Simulation summary

When AlEuSi [#187] is calculated with DFT-r2SCAN, the formation energy is -0.56 eV/atom. We ran DFT-r2SCAN on KCd2TlSn [P4/nmm] and found that its formation energy is -0.13 eV/atom.